Simulation summary

tetragonal cerium niobate (001), 11.2 Å film; SevenNet-l3i5 (machine-learned potential); surface formation energy 0.6 J m⁻²
SrAuIn (100) (Pnma, no. 62), 7.7 Å film; MACE-MPA-0 (machine-learned potential); surface formation energy 0.7 J m⁻²
NbPd$_{2}$Al$_{3}$ (101) (P4/mmm, no. 123), 14.1 Å film; PBEsol; surface formation energy 2.0 J m⁻²
CaCu2Si (R-3m), (11-20) surface, 6.1 Å film; PET-OMat-S (machine-learned potential); surface formation energy 1.2 J m⁻²
BaCuSn (010) (C2/m, no. 12), 4.4 Å film; r2SCAN+SOC; surface formation energy 0.8 J m⁻²
Mg$_{5}$Zn (11$\bar{2}$0) (P$\bar{6}$m2, no. 187), 4.7 Å film; r2SCAN; surface formation energy 0.8 J m⁻²
SrRh2Sn2 (I4/mmm), (101) surface, 4.1 Å film; HSE06 (remark: doubtful: it includes the strain energy of another functional's geometry); surface formation energy 1.1 J m⁻²
ScPd$_{4}$Au$_{5}$ (001) (P$\bar{1}$, no. 2), 6.1 Å film; r2SCAN+SOC (remark: doubtful: it includes the strain energy of another functional's geometry); surface formation energy 1.4 J m⁻²
Ti$_{6}$C$_{3}$N$_{2}$ (110) (C2/m, no. 12), 13.0 Å film; PET-OMat-S (machine-learned potential); surface formation energy 2.4 J m⁻²
YFeGe (100) (I4/mmm, no. 139), 4.0 Å film; SevenNet-l3i5 (machine-learned potential); surface formation energy 1.4 J m⁻²
Pd$_{5}$Ag$_{7}$ (100) (C2/m, no. 12), 19.3 Å film; PBEsol; surface formation energy 1.4 J m⁻²
LiAlSe2 (I-42d), (110) surface, 4.1 Å film; PBEsol; surface formation energy 0.3 J m⁻²
NaBaAgSnSe$_{4}$ (100) (I$\bar{4}$, no. 82), 7.4 Å film; PBEsol; surface formation energy 0.2 J m⁻²
YPtGa$_{4}$ (110) (Cmcm, no. 63), 12.2 Å film; PBEsol; surface formation energy 1.3 J m⁻²
RbMgAgTe2 (I-4m2), (100) surface, 11.2 Å film; SevenNet-0 (machine-learned potential); surface formation energy 0.3 J m⁻²
LiZrPtGa (110) (F$\bar{4}$3m, no. 216), 4.4 Å film; r2SCAN; surface formation energy 1.6 J m⁻²
Cu$_{3}$Al (11$\bar{2}$0) (P3m1, no. 156), 5.3 Å film; HISS (remark: doubtful: it includes the strain energy of another functional's geometry); surface formation energy 1.4 J m⁻²
YAl (Pm-3m), (110) surface, 10.1 Å film; r2SCAN; surface formation energy 1.1 J m⁻²
Cu$_{2}$HgSiSSe$_{3}$ (010) (Cm, no. 8), 4.0 Å film; r2SCAN; surface formation energy 0.4 J m⁻²
CaAuAl2 (Cmcm), (001) surface, 3.5 Å film; r2SCAN; surface formation energy 1.3 J m⁻²
barium hexafluorosilicate (BaSiF$_{6}$) (R$\bar{3}$m, no. 166), (11$\bar{2}$0) surface, 14.4 Å film; r2SCAN+SOC (remark: doubtful: it includes the strain energy of another functional's geometry); surface formation energy 0.3 J m⁻²
Ag$_{5}$Se (10$\bar{1}$0) (P$\bar{6}$2m, no. 189), 8.7 Å film; HISS (remark: doubtful: it includes the strain energy of another functional's geometry); surface formation energy 0.5 J m⁻²
ScIn$_{2}$AlN$_{4}$ (11$\bar{2}$0) (R3m, no. 160), 6.3 Å film; MACE-MPA-0 (machine-learned potential); surface formation energy 1.4 J m⁻²
Pb$_{5}$SSe$_{3}$Te (100) (I4mm, no. 107), 6.5 Å film; PBEsol; surface formation energy 0.5 J m⁻²